Computed values

Crystal, Symmetry, Case, Theory, Remark, Result
triclinic Cs2KRbIn4O4, P1, -, HSE06 hybrid DFT, -, average distance d_avg from K to the 3 nearest atoms 2.933 Å
Ta4C2SiGe, P-6m2, "neutral C vacancy, 32-atom cell, from the pure elements", MACE-MPA-0 (machine-learned potential), -, ΔEf 1.85 eV
orthorhombic Si2CGe (110), Fmm2, 4.9 Å thick film, HSE06 hybrid DFT, -, conduction band minimum below the vacuum level 4.54 eV
tetragonal SrAg6As2, P4/mmm, -, DFT (PBEsol), -, DOS near EF (about ±0.4 eV) 0.321 states/eV per atom
TiMo3S6Se2, Pmm2, "neutral S vacancy (next to 2 Mo and 1 Ti), 24-atom cell, from the pure elements", mBEEF, doubtful: it includes the strain energy of another functional's geometry, ΔEf 1.82 eV
tetragonal SrNi2Si2N (100), I4/mmm, 9.5 Å thick film, r2SCAN meta-GGA, -, γ_surf 1.56 J m⁻²
inverse Heusler Mn2CoGa, F-43m, "Rh-for-Co substitution (Rh_Co), substitution level 1/8", PET-OMat-S (machine-learned potential), -, substitutional energy -0.40 eV
monoclinic SnGeTe2, Cm, "neutral Sn on the Ge site (Sn_Ge) (site 3 of 4), supercell of 48 atoms", HSE06 hybrid DFT, -, calculated width of the largest electronic gap close to EF 0.442 eV; calculated ε(lowest unoccupied) − ε(highest occupied) 0.442 eV